DFT results

## PZT 75/25(010) slab (Pm, monoclinic), outermost layer a half-occupied layer of O, subsurface PbZrO, from the bulk band edges
DFT-r2SCAN results
ionisation energy: 6.42 eV